| formula | symmetry | functional | result |
|---|---|---|---|
| Ba2Ag4SnBi3 | P-4m2, No. 115 | r2SCAN+rVV10 | interband part of Im ε(ω) at a photon energy of 0.5 eV 59; interband part of Im ε(ω) at a photon energy of 0.75 eV 23; interband part of Im ε(ω) at a photon energy of 1 eV 14; interband part of Im ε(ω) at a photon energy of 1.25 eV 10; interband part of Im ε(ω) at a photon energy of 1.5 eV 7.7; interband part of Im ε(ω) at a photon energy of 2 eV 13 |
| Al | Im-3m, No. 229 | DFT-r2SCAN | interband part of Im ε(ω) at a photon energy of 0.5 eV 17; interband part of Im ε(ω) at a photon energy of 0.75 eV 21; interband part of Im ε(ω) at a photon energy of 1 eV 123; interband part of Im ε(ω) at a photon energy of 1.25 eV 51; interband part of Im ε(ω) at a photon energy of 1.5 eV 25; interband part of Im ε(ω) at a photon energy of 2 eV 10 |
| TiV4Mn5 | P4/mmm, No. 123 | DFT-r2SCAN | interband part of Im ε(ω) at a photon energy of 3 eV 22; interband part of Im ε(ω) at a photon energy of 5 eV 9.7 |
| TbRuB2 | Pnma, No. 62 | DFT-r2SCAN | interband part of Im ε(ω) at a photon energy of 3 eV 15; interband part of Im ε(ω) at a photon energy of 5 eV 9.9 |
| YMgAuGa | F-43m, No. 216 | DFT-r2SCAN | interband part of Im ε(ω) at a photon energy of 0.5 eV 19; interband part of Im ε(ω) at a photon energy of 0.75 eV 27; interband part of Im ε(ω) at a photon energy of 1 eV 29; interband part of Im ε(ω) at a photon energy of 1.25 eV 27; interband part of Im ε(ω) at a photon energy of 1.5 eV 22; interband part of Im ε(ω) at a photon energy of 2 eV 23 |
| In2BiAs | I-42d, No. 122 | r2SCAN+rVV10 | interband part of Im ε(ω) at a photon energy of 3 eV 11; interband part of Im ε(ω) at a photon energy of 5 eV 9.4 |
| MgNbRuRh | F-43m, No. 216 | DFT-r2SCAN | interband part of Im ε(ω) at a photon energy of 0.5 eV 56; interband part of Im ε(ω) at a photon energy of 0.75 eV 52; interband part of Im ε(ω) at a photon energy of 1 eV 41; interband part of Im ε(ω) at a photon energy of 1.25 eV 34; interband part of Im ε(ω) at a photon energy of 1.5 eV 32; interband part of Im ε(ω) at a photon energy of 2 eV 21 |
| BaAg3As2 | C2/m | DFT-r2SCAN | interband part of Im ε(ω) at a photon energy of 3 eV 12; interband part of Im ε(ω) at a photon energy of 5 eV 8.0 |
| Pt6InSb | P4/mmm, No. 123 | DFT-r2SCAN | interband part of Im ε(ω) at a photon energy of 3 eV 20; interband part of Im ε(ω) at a photon energy of 5 eV 7.4 |
| Ti3C2P | P63/mmc | DFT-r2SCAN | interband part of Im ε(ω) at a photon energy of 3 eV 14; interband part of Im ε(ω) at a photon energy of 5 eV 11 |
| Hf2N | I41/amd | DFT-r2SCAN | interband part of Im ε(ω) at a photon energy of 3 eV 12; interband part of Im ε(ω) at a photon energy of 5 eV 5.3 |
| Pd6Pt2Ge | P-1 | DFT-r2SCAN | interband part of Im ε(ω) at a photon energy of 0.5 eV 157; interband part of Im ε(ω) at a photon energy of 0.75 eV 83; interband part of Im ε(ω) at a photon energy of 1 eV 53; interband part of Im ε(ω) at a photon energy of 1.25 eV 38; interband part of Im ε(ω) at a photon energy of 1.5 eV 29; interband part of Im ε(ω) at a photon energy of 2 eV 21 |
| Sr3Au4Ge4 | Immm | DFT-r2SCAN | interband part of Im ε(ω) at a photon energy of 3 eV 10; interband part of Im ε(ω) at a photon energy of 5 eV 7.4 |
| CaRuIrB2 | I-4m2 | DFT-r2SCAN | interband part of Im ε(ω) at a photon energy of 0.5 eV 0.04; interband part of Im ε(ω) at a photon energy of 0.75 eV 1.6; interband part of Im ε(ω) at a photon energy of 1 eV 7.0; interband part of Im ε(ω) at a photon energy of 1.25 eV 6.3; interband part of Im ε(ω) at a photon energy of 1.5 eV 4.7; interband part of Im ε(ω) at a photon energy of 2 eV 9.2 |
| La3Pd4Zn7 | C2/m, No. 12 | DFT-r2SCAN | interband part of Im ε(ω) at a photon energy of 0.5 eV 101; interband part of Im ε(ω) at a photon energy of 0.75 eV 62; interband part of Im ε(ω) at a photon energy of 1 eV 38; interband part of Im ε(ω) at a photon energy of 1.25 eV 29; interband part of Im ε(ω) at a photon energy of 1.5 eV 25; interband part of Im ε(ω) at a photon energy of 2 eV 17 |
| Ag3Al5 | C2/m, No. 12 | DFT-r2SCAN | interband part of Im ε(ω) at a photon energy of 3 eV 12; interband part of Im ε(ω) at a photon energy of 5 eV 2.9 |